Task: estimate the r2SCAN result for a neutral missing Te atom in ordered Cd0.75Zn0.25Se0.75Te0.25 [R3m] (32-atom supercell).
Answer: calculated widest gap in the density of states around E_F 1.598 eV and calculated E_gap (HOMO-LUMO) 1.598 eV

Q: What does HISS give for a neutral missing K atom in elpasolite-type K2LiFeF6 (30-atom supercell) (remark: doubtful: the run may have ended in a false, metastable or unconverged electronic or spin state)?
A: The calculated widest gap in the density of states around E_F is 4.376 eV, the calculated E_gap (HOMO-LUMO) is 0.000 eV and the highest spin magnetic moment among all atomic sites is 4.307 μB.

Task: estimate the PBEsol result for neutral interstitial In in Al3 As6 In4 P1 [R3m] (42-atom supercell) (remark: doubtful).
Answer: calculated widest gap in the density of states around E_F 0.203 eV

Q: What does HSE06 give for a Se-on-P substitution (site 1 of 4) in ordered AlP0.8Sb0.2 [R3m] (on 1 of 12 sublattice sites)?
A: The calculated widest gap in the density of states around E_F is 0.580 eV and the calculated E_gap (HOMO-LUMO) is 0.000 eV.

Q: What does PBEsol give for MnGa2S3Te [P1]?
A: The calculated widest gap in the density of states around E_F is 0.569 eV and the calculated E_gap (HOMO-LUMO) is 0.569 eV.

Q: What does PBEsol give for Sr4Al6O12S [I-43m]?
A: The calculated widest gap in the density of states around E_F is 3.261 eV and the calculated E_gap (HOMO-LUMO) is 3.261 eV.

Task: estimate the r2SCAN result for a neutral missing In atom (site 3 of 4) in ordered In0.5Ga0.375Al0.125As [Pm] (32-atom supercell).
Answer: calculated widest gap in the density of states around E_F 0.300 eV and calculated E_gap (HOMO-LUMO) 0.000 eV

Q: What does DD-RSH-CAM give for a Cd-on-Zn substitution (site 1 of 4) in Se1 Te5 Zn6 [Pmm2] (on 1 of 12 sublattice sites)?
A: The calculated widest gap in the density of states around E_F is 2.249 eV and the calculated E_gap (HOMO-LUMO) is 2.249 eV.

Task: estimate the PBEsol result for Al substituting for Ge in Na2Ga2GeSe6 [Fdd2] (1 in 4) (remark: doubtful: the moment doesn't fit the electron count, so bands are partly filled on this k-mesh).
Answer: calculated widest gap in the density of states around E_F 1.748 eV and calculated E_gap (HOMO-LUMO) 0.000 eV

Q: What does RS-DDH give for a Se-on-Te substitution (next to 2 Hg and 2 Zn) in ordered Cd0.25Hg0.25Zn0.5Te [P-4m2] (12.5% Se-doped)?
A: The calculated widest gap in the density of states around E_F is 1.102 eV and the calculated E_gap (HOMO-LUMO) is 1.102 eV.

Task: estimate the HSE06 result for neutral Rb on the Au site in Au1 O2 Po1 Rb5 [P4/mmm] (36-atom supercell).
Answer: calculated widest gap in the density of states around E_F 1.594 eV and calculated E_gap (HOMO-LUMO) 1.594 eV

Q: What does DSH give for Mg2BiVO6 (magnesium bismuth vanadium oxide) [Cmcm]?
A: The calculated widest gap in the density of states around E_F is 5.894 eV and the calculated E_gap (HOMO-LUMO) is 5.894 eV.